First-principles data

Task: estimate the DFT-r2SCAN result for Mn at infinite dilution in trigonal V6C5.
Answer: enthalpy of dissolution per Mn atom 0.33 eV, heat of solution of manganese at its solubility limit 0.45 eV and Mn solute misfit volume ΔV 0.1 Å^3